DFT results

Q: What does ωB97X-D3(BJ) give for gaseous GeHI3⁻ (doublet, anion of: triiodogermane)?
A: The Ge-H distance is 1.556 Å, the Ge-I distance (center to ligand) is 2.671 Å, the H-Ge-I angle is 97 degrees, the smallest I-Ge-I angle is 118 degrees and the largest I-Ge-I angle is 119 degrees.

Task: estimate the B3LYP-D4/C-PCM result for the transition state in the aqueous cleavage of the Ge-H bond of GeH(GeH3)2-H (a cluster model of germanium) by HF (3 further explicit waters, etchant at 1 mol/L, direct path with no adduct; at this point: Ge-F forms, Ge-H breaks and 4 H transfers).
Answer: Ge-H distance (bond to the leaving group) 1.807 Å, magnitude of the imaginary frequency 1135 cm-1, Ge-F distance (forming bond) 2.087 Å and angle between the forming bond and the bond to the leaving group 174 degrees

Q: What does ωB97X-D3(BJ) give for the transition state for the insertion reaction GeH<sub>4</sub> + SiCl<sub>2</sub> → GeH<sub>3</sub>SiHCl<sub>2</sub> in the gas phase (singlet path)?
A: The Ge-H distance (breaking bond) is 1.84 Å, the Ge-H Mayer bond order (breaking bond) is 0.34, the Ge-Si distance (forming bond) is 2.45 Å, the Ge-Si Mayer bond order (forming bond) is 0.72, the Si-H distance (forming bond) is 1.68 Å and the Si-H Mayer bond order (forming bond) is 0.58.

Task: estimate the B3LYP-D4/C-PCM result for the second intermediate in the aqueous cleavage of the Ge-H bond of Ge(GeH3)F2-H (a cluster model of germanium) by HF2⁻ (3 further explicit waters, etchant at 1 mol/L, associative path; at this point: adduct).
Answer: Ge-H distance (bond to the leaving group) 1.539 Å

Q: What does B3LYP-D4/C-PCM give for the second transition state in the aqueous oxidation of the Ge-H bond of Ge(SiH3)F2-H (a cluster model of SiGe) by HO2⁻ (3 further explicit waters, etchant at 1 mol/L, multistep oxidation; at this point: H-O forms, Ge-H breaks and O-O breaks)?
A: The Ge-H distance (bond to the leaving group) is 1.673 Å and the magnitude of the imaginary frequency is 858 cm-1.

Q: What does ωB97X-D3(BJ) give for the GeH<sub>3</sub> + H<sub>2</sub> abstraction channel of the gas-phase H + GeH<sub>4</sub> reaction?
A: The Ge-H distance (reacting bond in the first reactant) is 1.53 Å, the Ge-H Mayer bond order (reacting bond in the first reactant) is 0.96 and the Hirshfeld charge on the Ge in the first reactant is 0.24 e.

Q: What does ωB97X-D3(BJ) give for gaseous GeH2F⁻ (singlet, anion of: fluorogermyl radical)?
A: The Ge-H distance (center to ligand) is 1.620 Å, the Ge-F distance is 1.859 Å, the F-Ge-H angle is 96 degrees and the H-Ge-H angle is 92 degrees.

Task: estimate the ωB97X-D3(BJ) result for gaseous GeH3(iBu)⁺ (doublet, cation of: isobutylgermane).
Answer: Ge-H distance (center to ligand) 1.523 Å, Ge-C distance (center to ligand) 2.205 Å, smallest C-Ge-H angle 99 degrees, largest C-Ge-H angle 101 degrees and H-Ge-H angle 117 degrees

Task: estimate the B3LYP-D4/C-PCM result for the second transition state in the aqueous cleavage of the Ge-H bond of GeH(SiH3)F-H (a cluster model of SiGe) by HF (3 further explicit waters, etchant at 1 mol/L, associative path; at this point: Ge-H breaks and 2 H transfers).
Answer: Ge-H distance (bond to the leaving group) 1.804 Å and magnitude of the imaginary frequency 992 cm-1

Task: estimate the ωB97X-D3(BJ) result for gaseous GeH3(NHtBu)⁺ (doublet, cation of: (tert-butylamino)germane).
Answer: Ge-H distance (center to ligand) 1.522 Å, Ge-N distance 1.946 Å, smallest H-Ge-H angle 115 degrees, largest H-Ge-H angle 116 degrees, smallest H-Ge-N angle 102 degrees and largest H-Ge-N angle 103 degrees

Q: What does ωB97X-D3(BJ) give for gaseous GeH3(iPr)⁺ (doublet, cation of: isopropylgermane)?
A: The Ge-H distance (center to ligand) is 1.522 Å, the Ge-C distance (center to ligand) is 2.250 Å, the smallest C-Ge-H angle is 99 degrees, the largest C-Ge-H angle is 100 degrees and the H-Ge-H angle is 117 degrees.

Q: What does B3LYP-D4/C-PCM give for the second transition state in the aqueous cleavage of the Ge-H bond of Ge(SiH3)(OH)2-H (a cluster model of SiGe) by HF2⁻ (3 further explicit waters, etchant at 1 mol/L, associative path; at this point: Ge-H breaks and H transfer)?
A: The Ge-H distance (bond to the leaving group) is 1.917 Å and the magnitude of the imaginary frequency is 423 cm-1.

Q: What does B3LYP-D4/C-PCM give for the transition state in the aqueous cleavage of the Ge-H bond of GeH(GeH3)F-H (a cluster model of germanium) by HF2⁻ (3 further explicit waters, etchant at 1 mol/L, direct path with no adduct; at this point: Ge-F forms, Ge-O forms, Ge-H breaks and 2 H transfers)?
A: The Ge-H distance (bond to the leaving group) is 1.950 Å, the magnitude of the imaginary frequency is 647 cm-1, the Ge-F distance (forming bond) is 1.935 Å and the angle between the forming bond and the bond to the leaving group is 173 degrees.

Q: What does B3LYP-D4/C-PCM give for the intermediate in the aqueous cleavage of the Ge-H bond of GeH(SiH3)F-H (a cluster model of SiGe) by F⁻ (3 further explicit waters, etchant at 1 mol/L, associative path; at this point: adduct)?
A: The Ge-H distance (bond to the leaving group) is 1.535 Å, the Ge-O distance (new bond) is 1.995 Å and the angle between the new bond and the bond to the leaving group is 94 degrees.

Task: estimate the ωB97X-D3(BJ) result for gaseous GeH2Et⁻ (singlet, anion of: ethyldihydridogermanium).
Answer: Ge-H distance (center to ligand) 1.615 Å, Ge-C distance (center to ligand) 2.043 Å, C-Ge-H angle 95 degrees and H-Ge-H angle 94 degrees

Q: What does B3LYP-D4/C-PCM give for the first transition state in the aqueous cleavage of the Ge-H bond of GeH(SiH3)F-H (a cluster model of SiGe) by F⁻ (3 further explicit waters, etchant at 1 mol/L, associative path; at this point: Ge-O forms and 2 H transfers)?
A: The Ge-H distance (bond to the leaving group) is 1.539 Å, the magnitude of the imaginary frequency is 660 cm-1, the Ge-O distance (forming bond) is 2.105 Å and the angle between the forming bond and the bond to the leaving group is 90 degrees.

Q: What does B3LYP-D4/C-PCM give for the first intermediate in the aqueous cleavage of the Ge-H bond of Ge(OH)3-H by F⁻ (3 further explicit waters, etchant at 1 mol/L, associative path; at this point: adduct)?
A: The Ge-H distance (bond to the leaving group) is 1.534 Å, the Ge-F distance (new bond) is 1.945 Å and the angle between the new bond and the bond to the leaving group is 89 degrees.

Task: estimate the ωB97X-D3(BJ) result for gaseous GeH2Br2⁺ (doublet, cation of: dibromogermane).
Answer: Ge-H distance (center to ligand) 1.513 Å, Ge-Br distance (center to ligand) 2.330 Å, Br-Ge-Br angle 77 degrees, Br-Ge-H angle 111 degrees and H-Ge-H angle 125 degrees

Q: What does B3LYP-D4/C-PCM give for the transition state in the aqueous cleavage of the Ge-H bond of GeH2(SiH3)-H (a cluster model of SiGe) by F⁻ (3 further explicit waters, etchant at 1 mol/L, direct path with no adduct; at this point: Ge-F forms, Ge-H breaks and H transfer)?
A: The Ge-H distance (bond to the leaving group) is 2.185 Å, the magnitude of the imaginary frequency is 477 cm-1, the Ge-F distance (forming bond) is 1.893 Å and the angle between the forming bond and the bond to the leaving group is 177 degrees.

Task: estimate the ωB97X-D3(BJ) result for gaseous GeHMeCl⁻ (singlet, anion of: chlorohydrido(methyl)germanium).
Answer: Ge-H distance (center to ligand) 1.611 Å, Ge-C distance 2.028 Å, Ge-Cl distance 2.358 Å, C-Ge-Cl angle 94 degrees, C-Ge-H angle 95 degrees and Cl-Ge-H angle 94 degrees

Q: What does ωB97X-D3(BJ) give for gaseous GeH2Me2⁺ (doublet, cation of: dimethylgermane)?
A: The Ge-H distance (center to ligand) is 1.523 Å, the shortest Ge-C distance (center to ligand) is 1.915 Å, the longest Ge-C distance (center to ligand) is 2.349 Å, the C-Ge-C angle is 100 degrees, the smallest C-Ge-H angle is 95 degrees and the largest C-Ge-H angle is 120 degrees.

Q: What does ωB97X-D3(BJ) give for gaseous GeH2(PMe3)⁺ (doublet, cation of: dihydrido(trimethylphosphine)germanium)?
A: The Ge-H distance (center to ligand) is 1.533 Å, the Ge-P distance is 2.316 Å, the H-Ge-H angle is 116 degrees and the H-Ge-P angle is 107 degrees.

Task: estimate the B3LYP-D4/C-PCM result for the first intermediate in the aqueous cleavage of the Ge-H bond of Ge(SiH3)(OH)2-H (a cluster model of SiGe) by OH⁻ (3 further explicit waters, etchant at 1 mol/L, associative path; at this point: adduct).
Answer: Ge-H distance (bond to the leaving group) 1.542 Å

Task: estimate the ωB97X-D3(BJ) result for gaseous GeHF2Cl⁻ (doublet, anion of: chlorodifluorogermane).
Answer: Ge-H distance 1.565 Å, shortest Ge-F distance (center to ligand) 1.778 Å, longest Ge-F distance (center to ligand) 1.843 Å, Ge-Cl distance 2.444 Å, smallest Cl-Ge-F angle 95 degrees and largest Cl-Ge-F angle 162 degrees

Q: What does B3LYP-D4/C-PCM give for the second transition state in the aqueous oxidation of the Ge-H bond of Ge(SiH3)2F-H (a cluster model of SiGe) by HO2⁻ (3 further explicit waters, etchant at 1 mol/L, multistep oxidation; at this point: Ge-O forms, H-O forms, Ge-H breaks, O-O breaks and H transfer)?
A: The Ge-H distance (bond to the leaving group) is 1.662 Å and the magnitude of the imaginary frequency is 898 cm-1.

Q: What does PBE0-D3(BJ) give for gaseous GeH3(SiMe3)?
A: The Ge-H distance (centre to ligand) is 1.534 Å, the Ge-Si distance (centre to ligand) is 2.378 Å, the intrinsic atomic orbital charge on the central Ge is 0.12 e and the Bader charge on the central Ge is 0.66 e.

Q: What does B3LYP-D4/C-PCM give for the intermediate in the aqueous cleavage of the Ge-H bond of Ge(GeH3)2(SiH3)-H (a cluster model of SiGe) by OH⁻ (3 further explicit waters, etchant at 1 mol/L, direct path with no adduct; at this point: with the bond broken and a new group on the center)?
A: The Ge-H distance (bond to the leaving group) is 3.449 Å, the Ge-O distance (new bond) is 1.838 Å and the angle between the new bond and the bond to the leaving group is 41 degrees.

Task: estimate the B3LYP-D4/C-PCM result for the first transition state in the aqueous cleavage of the Ge-H bond of GeH(SiH3)(OH)-H (a cluster model of SiGe) by HF2⁻ (3 further explicit waters, etchant at 1 mol/L, associative path; at this point: Ge-F forms and 2 H transfers).
Answer: Ge-H distance (bond to the leaving group) 1.535 Å, magnitude of the imaginary frequency 332 cm-1, Ge-F distance (forming bond) 2.640 Å and angle between the forming bond and the bond to the leaving group 75 degrees

Q: What does B3LYP-D4/C-PCM give for the transition state in the aqueous oxidation of the Ge-H bond of GeH(SiH3)2-H (a cluster model of SiGe) by peracetic acid (3 further explicit waters, etchant at 1 mol/L, one-step oxidation; at this point: Ge-O forms, H-O forms, Ge-H breaks, O-O breaks and 2 H transfers)?
A: The Ge-H distance (bond to the leaving group) is 1.638 Å, the magnitude of the imaginary frequency is 776 cm-1, the Ge-O distance (forming bond) is 3.015 Å and the angle between the forming bond and the bond to the leaving group is 5 degrees.